Computed values

Q: What does PBE0 give for orthorhombic AuFrS (Cmcm)?
A: The computed energy band gap is 2.90 eV.